Simulation summary

A substitutional S impurity at the C site in 4H-silicon carbide (4H polytype, hexagonal (h) C site, neutral, 1e20 defects/cm³, averaged over directions) was studied in r2SCAN + T-matrix and Boltzmann transport (remark: this method missed its lab check), where its phonon thermal conductivity at 300 K with mean free paths limited to 20 nm by boundary scattering equals 24.3 W m-1 K-1, its phonon thermal conductivity at 300 K with mean free paths limited to 100 nm by boundary scattering equals 53.2 W m-1 K-1 and its phonon thermal conductivity at 300 K with mean free paths limited to 1000 nm by boundary scattering equals 113 W m-1 K-1.